Simulation summary

## isolated Ti atom on F–Si(111) with one F bonded to every outermost Si atom
DFT (PBEsol) results
remark: the same calculation in r2SCAN+rVV10 missed its lab check on barriers; the adatom is metastable, as it's lower once it enters or rearranges the surface; it may sink or react before it hops; an idealized termination
ΔE_hop, easy direction: 0.549 eV

## In2O3 (amorphous), H atom (of a hydroxyl; nearest O at 0.985 and 1.78 Å; its O has In at 2.22 Å (which has 6 O), In at 2.25 Å (6 O), In at 2.27 Å (6 O)) at interstitial H (charge +1; as a hydroxyl; nearest metals In at 2.4 Å, In at 2.7 Å, In at 2.8 Å, In at 2.9 Å and In at 3.7 Å)
HSE06 on r2SCAN geometries results
remark: such values missed their lab check, which had only other elements; a learned potential made the glass
C_Q(²H): 0.238 MHz
EFG tensor asymmetry: 0.02

## hydroxylated α-Al2O3(0001) (15.3 bridging OH/nm²), band of the rock of CH3 bonded to Si (the 2nd highest in wavenumber of 3 such; 2 modes per cell) at the reacting site before the step O-SiMe3* + AlMe3 → O-AlMe2* + SiMe4 (earlier: SiMe3(NMe2) binds at O-H and loses NMe2 as HNMe2), lateral cell size 1.4 nm²
r2SCAN+rVV10 results
remark: such values missed their lab check in r2SCAN+rVV10
intensity-weighted ⟨ν̃_harm⟩: 761 1/cm

## O interstitial close to the Si(001)/Al2O3 interface, 1.9 Å deep on the Si side of interface 2, lower Si(001)/Al2O3, 2 Si bonds at q = 0, 2 Si bonds at q = -2
HISS results
remark: one site in one model; one charge is only metastable; includes a wider rearrangement of the stack; its rebonding leaves an atom further out short of a bond; not converged with the cell's size; its depth differs with its charge; the same calculation in HSE06 missed its lab check
0/-2 trap level above the silicon valence band edge: 1.43 eV
-1/-2 trap level above the silicon valence band edge: 1.45 eV

## gas-phase reaction TiF2I2 + HF → TiF3I + HI
ωB97M-V//ωB97X-D3(BJ) results
Eckart transmission coefficient for the highest-energy transition state at 100 °C: 1.5
Eckart transmission coefficient for the highest-energy transition state at 200 °C: 1.3
Eckart transmission coefficient for the highest-energy transition state at 300 °C: 1.2
Eckart transmission coefficient for the highest-energy transition state at 400 °C: 1.1

## OH-terminated amorphous InGaZnO4 (6.9 OH nm⁻²), band of the bend of OH bonded to two Zn (the lower in wavenumber of 2 such; one mode per cell) at the reacting site after the step O-H* + SiH3(NiPr2) → O-SiH3* + HNiPr2, lateral cell size 1.2 nm²
r2SCAN+rVV10 results
remark: not checked against measurements; one small patch, and a learned potential made the glass; the product may have lower forms; less sure, as it couples to atoms that were held
IR band intensity per simulation cell (electric field along the surface normal): 2.7 km/mol

## m-HfO2(-111) (clean), reaction CCTBA → CO* + C11H10Co2O5* (dissociative adsorption), 1.31 nm² slab cell
r2SCAN+rVV10 results
remark: a more strongly bound state lies off this path
zero-point correction to Ea from the adsorbed state: -0.11 eV
ΔZPE_ads before reaction: 0.01 eV

## α-cristobalite SiO2(101) with trimethylsiloxy and OH coverages of 2.4 and 2.4 nm⁻², one impact of a neutral 25 eV Ar atom, incident along the normal, on a line that passes 1.79 Å from H 0.4 Å above the top and 1.19 Å from H 0.1 Å below the top, slab at 0 K, depths below the host's highest atom, negative above it
r2SCAN molecular dynamics results
remark: the total energy wasn't well conserved; one trajectory, not a mean
kinetic energy (KE) of the substrate atoms at a simulation time of 38.1 fs: 2.24 eV
kinetic energy (KE) of the substrate atoms at a simulation time of 44.5 fs: 2.35 eV
kinetic energy (KE) of the substrate atoms at a simulation time of 61.5 fs: 6.47 eV
kinetic energy (KE) of the substrate atoms at a simulation time of 83.7 fs: 8.27 eV
kinetic energy (KE) of the substrate atoms at a simulation time of 158.7 fs: 6.45 eV
kinetic energy (KE) of the substrate atoms at a simulation time of 259.2 fs: 7.02 eV

## amorphous In-Ga oxide (In:Ga = 1:2), In atom (bonded to 5 O; to 6 O without the defect; 3.85 Å from the defect) at interstitial H (charge -1; as H on metal; nearest metals Ga at 1.5 Å, Ga at 1.9 Å, Ga at 2.8 Å, In at 3.0 Å and Ga at 3.1 Å)
r2SCAN meta-GGA results
remark: not checked against measurements; a learned potential made the glass; usually not the lowest form at this charge; without the cell's charged background, about 0.2 eV higher per unit of positive charge; with the core hole its sign may differ
In 1s BE shift (initial state only) vs. mean In BE of the defect-free film: 0.33 eV
initial-state indium 1s core-electron binding energy minus that of the same atom without the defect: 0.11 eV

## RhCl3* dissociation to RhCl2* + Cl* on Si/Rh(111) with 9.9 Si atoms/nm², simulation cell of 1.01 nm² in the surface plane
harmonic transition-state theory on RPBE//rev-vdW-DF2 results
remark: a bond is so stretched that an adsorbate may be little more than its pieces; it may split as it lands; may be too fast, as any rise to the separated fragments isn't counted
log10 of the forward rate coefficient in s⁻¹ at 200 °C: 10.5
log10 of the forward rate coefficient in s⁻¹ at 300 °C: 10.8
log10 of the forward rate coefficient in s⁻¹ at 400 °C: 11.1

## initially bare Cu(111), then modified (added Cl: 9.1 per nm²), recoil ejection of Cu from the surface, kick along the outward normal to the Cu atom, which has 9 Cu-Cu and 3 Cu-Cl bonds to the surface and lies 1.60 Å below the highest atom, 0.66 nm² cell at 0 K, one trajectory after a recoil of 7.485 eV
r2SCAN molecular dynamics results
copper height increase Δh at 10.59 fs: 0.50 angstrom
copper height increase Δh at 22.43 fs: 1.04 angstrom
copper height increase Δh at 35.12 fs: 1.58 angstrom
copper height increase Δh at 45.98 fs: 2.03 angstrom
copper height increase Δh at 59.4 fs: 2.56 angstrom
copper height increase Δh at 71.32 fs: 3.01 angstrom

## bare GaN(10-10), reaction ZnEt2 → ZnEt* + Et* (dissociative adsorption), periodic cell with a 0.99 nm² cross section
r2SCAN+rVV10 results
remark: not checked against measurements
relative energy of the product (non-interacting reactants taken as zero): -2.80 eV
ΔE from the isolated reactants to the product at the lowest-energy site found: -2.89 eV

## MgO (Fm-3m), Al on Mg's site next to Li on Mg's site, charge 0
r2SCAN meta-GGA results
remark: such values missed their lab check, which had only other elements
ΔEB(Mg 2p) relative to the perfect crystal (initial state, mean of 3 atoms 3.9 Å from the defect centre): -0.15 eV
initial-state Mg 2p BE shift vs. pristine bulk (one atom, 4.4 Å from defect center): -0.13 eV

## amorphous phase of In-Ga-Zn-O with 2:3:1 cation stoichiometry, O atom (of a hydroxyl; neighbours Ga at 2.03 Å (which has 5 O), Ga at 2.05 Å (6 O), Ga at 2.28 Å (6 O); H at 0.978 Å; 0.98 Å from the defect) at interstitial H (charge +1; as a hydroxyl; nearest metals Ga at 2.4 Å, Ga at 2.5 Å, In at 2.7 Å, Ga at 2.9 Å and Ga at 3.0 Å)
HSE06 on r2SCAN geometries results
remark: such values missed their lab check; a learned potential made the glass; the sign means little, as η is near 1
¹⁷O QCC (C_Q): -6.05 MHz
EFG tensor asymmetry: 0.93

## atomic Cl adsorbed on Co/Si-terminated CoSi(100) precovered with 1.3 iPr-amd per nm², 1.56 nm² cell, iPr-amd: N,N'-diisopropylacetamidinate
r2SCAN+rVV10//rev-vdW-DF2 results
remark: the same calculation in rev-vdW-DF2 missed its lab check on clean surfaces; the slab's lower magnetic state isn't used
adsorbate binding energy (negative = attractive): -3.65 eV

## second activated complex formed when an aqueous HF2⁻ ion cleaves the germanium–oxygen bond of the GeO model compound Ge(OH)-OGeOH, 3 further explicit waters, etchant at 1 mol/L, associative path; at this point: H transfer
B3LYP-D4/C-PCM results
Ge–O distance to the leaving group: 1.988 angstrom
absolute value of the imaginary frequency: 703 1/cm

## β-Si3N4(0001) with 6.0 OH and 6.0 NH per nm², band of the N-H stretch of hydrogen-bonded NH bonded to two Si (one mode per cell) at the reacting site after the step O-H* + Hf(NMe2)4 → O-Hf(NMe2)3* + HNMe2, 1.5 nm² cell
DFT (PBEsol) results
remark: not checked against measurements; the product may have lower forms
IR band intensity per simulation cell (electric field along the surface normal): 59 km/mol

## fifth transition state in the aqueous cleavage of the Si-N bond of Si(NH2)2(OH)-NHSiH3 (a cluster model of silicon nitride) by water, 6 further explicit waters, in pure water, associative path; at this point: H transfer
ωB97M-V/SMD//B3LYP-D4 results
Si-N Wiberg bond order (bond to the leaving group): 0.44
intrinsic atomic orbital partial charge on the central silicon atom: 1.76 e
partial charge on the leaving nitrogen from intrinsic atomic orbital analysis: -0.93 e

## NbN (P-6m2), dissolved Sn, rich limits set by the pure elements or spontaneous vacancies, ignoring other compounds
PBEsol on r2SCAN geometries results
remark: the same calculation in r2SCAN missed its lab check
equilibrium activation energy for diffusion by the Nb vacancy mechanism, relative to its most stable site (Nb-rich limit): 6.58 eV
Q (V_Nb mechanism, equilibrium, N-rich, from the most stable site): 3.92 eV

## pristine W(110), C atom (bonded to 2 H and 2 C, and to W of the surface) of intact adsorbed tricarbonyl(1,3-cyclohexadiene)ruthenium, θ = 0.88 nm⁻²
r2SCAN ΔSCF on r2SCAN+rVV10 geometries results
remark: its lab check passed, but had no case like this; partly dissociated, with a bond stretched by over 18%
EB(C 1s) (EF = 0, calibrated to one experimental line): 285.06 eV

## SiHI3(ads) → SiI3(ads) + H(ads) on HfSi(210) (Si termination, b < c < a setting)
harmonic transition-state theory on r2SCAN+rVV10//rev-vdW-DF2 results
remark: the same calculation in rev-vdW-DF2 missed its lab check on barriers; an adsorbate has partly split; it probably has a faster way to split; only an estimate, as no saddle converged; further bonds break past the saddle
log10 of the forward rate coefficient in s⁻¹ at 200 °C: 3.0
log10 of the forward rate coefficient in s⁻¹ at 300 °C: 4.8
log10 of the forward rate coefficient in s⁻¹ at 400 °C: 6.0
log10(k_rev/s⁻¹) at 300 °C, per site at unit coverages: 1.6

## reaction IrCp(CO)2* + O* → IrCp(CO)* + CO2* on Ir(211) precovered with 7.7 O per nm², simulation cell of 1.82 nm² in the surface plane
rev-vdW-DF2 results
remark: the barrier may be too low, as DFT didn't follow the whole path; DFT didn't follow the whole path
length of the breaking Ir-C bond in the transition state: 2.13 angstrom
carbon-oxygen distance in the activated complex (bond being formed): 1.58 angstrom
abs(ν_imag) at the TS, rigid slab: 217 1/cm
q_Bader(ads) at the TS: -0.44 e
ΔZPE‡ (forward): -0.04 eV

## the reaction Si2H6* + Cl* → SiH3SiH2* + HCl* on Ru/Si-terminated CsCl-type RuSi(110) precovered with 7.2 Cl per nm², 0.97 nm² cell
rev-vdW-DF2 results
remark: not checked against measurements; the surface itself rearranges; the layer rearranges into a higher form than its reference, and a lower one may exist; an adsorbed state may be short-lived; an adsorbate has partly split
ΔEr (each adsorbed species calculated separately): 0.48 eV

## CO2 adspecies on the Al termination of Ni2Al3(10-11)
rev-vdW-DF2 results
remark: this method missed its lab check on binding energies
adsorption Gibbs free energy ΔG_ads(T, p) at T = 200 °C and p = 10 Pa, harmonic approximation: -0.68 eV
adsorption Gibbs free energy ΔG_ads(T, p) at T = 300 °C and p = 10 Pa, harmonic approximation: -0.43 eV
adsorption Gibbs free energy ΔG_ads(T, p) at T = 400 °C and p = 10 Pa, harmonic approximation: -0.18 eV